Calculated properties

TaW2MoP4 [Pmm2], +1% uniaxial strain along [100] by PBE → atomic volume 15 Å³/atom